Calculated properties

crystal  case  method  remark  Bader net atomic charge of the reacting W at the saddle point [e]  Bader net atomic charge of the reacting Hf at the saddle point [e]  Bader net atomic charge of the reacting C at the saddle point [e]
W(110) (clean surface)  reaction HfCp2Me2 → Hf(C5H5)2Me* + Me* (HfCp2Me2 = bis(cyclopentadienyl)dimethylhafnium) at a full inhibitor layer of pyridine (bound by pyridine → C5H4N* + ½ H2; 4.7 per nm²), less one molecule per cell,, in-plane cell area 1.48 nm²  r²SCAN+rVV10  an unconfirmed saddle  0.55  2.04  -0.36